[DFT (PBE)] pyrite-type magnesium ditelluride [Pa-3], As dopant on a Te site, 1/16 substitution: ΔE_sub = 1.13 eV
[revPBE+D3(BJ)] Mg3GaAlO6 [R3m], F dopant on an O site (site 4 of 6), 1/24 substitution (remark: doubtful: it includes the strain energy of another functional's geometry): ΔE_sub = 2.08 eV
[DFT (PBE)] FeCoPd2 [Pmmm], Ga dopant on a Fe site, 1/8 substitution: ΔE_sub = -1.04 eV
[r2SCAN meta-GGA] Y2CO [R-3m], N dopant on an O site, 1/7 substitution: ΔE_sub = 3.81 eV
[r2SCAN+D3(BJ)-ATM] ordered NbAs0.75P0.25 [Cm], Se dopant on a P site, 1/6 substitution (remark: doubtful: it includes the strain energy of another functional's geometry): ΔE_sub = 0.53 eV
[r2SCAN meta-GGA] InGaS2 [Pmn21], P substituting for S (next to 2 Ga and 1 In), 1 in 16 (remark: doubtful: it relaxed to a cell whose proportions differ from the given one's by over 8%): ΔE_sub = 2.22 eV
[DFT (PBEsol)] α-KHF2 [I4/mcm], Ca substituting for K, 1 in 8: ΔE_sub = 0.97 eV
[RPBE] ordered Ba0.5Sr0.5Si2 [P-3m1], In dopant on a Si site (site 1 of 2), 1/16 substitution (remark: doubtful: it includes the strain energy of another functional's geometry): ΔE_sub = 0.36 eV
[DFT (PBE)] HfZrCN [R3m], S dopant on a C site, 1/7 substitution (remark: doubtful: it includes the strain energy of another functional's geometry): ΔE_sub = 0.39 eV
[SevenNet-0 (machine-learned potential)] zinc-blende Si0.5Ge0.5, Al dopant on a Si site, 1/16 substitution: ΔE_sub = -0.02 eV
[DFT-LDA] TaNb2AsP2 [Cm], Si dopant on a P site (site 3 of 4), 1/12 substitution (remark: doubtful: it includes the strain energy of another functional's geometry): ΔE_sub = 1.51 eV
[TPSS] Si4C3Ge [Pmm2], Ga dopant on a Si site (next to 2 C), 1/16 substitution (remark: doubtful: it includes the strain energy of another functional's geometry): ΔE_sub = -0.69 eV